DFT results

- CdI2-type TiTe2: PBE+D3(BJ) lowest optical phonon frequency at Γ (imaginary shown as negative) 101.9 cm-1
- half-Heusler TiCoSb [F-43m]: LDA+U+SOC lowest optical phonon frequency at Γ (imaginary shown as negative) 245.6 cm-1
- SrAsFeMnO6 [R3]: PET-OMat-S (machine-learned potential) (remark: not the ground state) lowest optical phonon frequency at Γ (imaginary shown as negative) 93.18 cm-1
- Hg2AsBr [R3m]: PBE+D3(BJ) lowest optical phonon frequency at Γ (imaginary shown as negative) 13.98 cm-1
- GeBiSbTe4 [I-4m2]: PBEsol lowest optical phonon frequency at Γ (imaginary shown as negative) -74.40 cm-1
- rhombohedral LaAlO3: PBEsol lowest optical phonon frequency at Γ (imaginary shown as negative) 27.68 cm-1
- GaB4N3As2 [Cm]: GFN1-xTB (tight binding) (remark: doubtful: it relaxed to a cell whose proportions differ from the given one's by over 8%) lowest optical phonon frequency at Γ (imaginary shown as negative) -159.7 cm-1
- Mo2NbCN2 [P3m1]: PET-OMAD-S (machine-learned potential) lowest optical phonon frequency at Γ (imaginary shown as negative) 142.3 cm-1
- C, nanosheet, biaxially strained in plane by +1.6%: r²SCAN lowest optical phonon frequency at Γ (imaginary shown as negative) 886.1 cm-1
- ordered Sn0.25Ge0.5Si0.25O2 [Pmmm], +0.75% equibiaxial strain in (001): PBE lowest optical phonon frequency at Γ (imaginary shown as negative) 118.4 cm-1
- RuNiAl2 [P4/mmm], under +4.5% shear between [100] and [001]: MACE-MPA-0 (machine-learned potential) lowest optical phonon frequency at Γ (imaginary shown as negative) 147.8 cm-1
- ordered CdTe0.25Se0.75 [P-43m], at the lattice parameters of Hg4TeSe3: PET-OMAD-S (machine-learned potential) lowest optical phonon frequency at Γ (imaginary shown as negative) 41.31 cm-1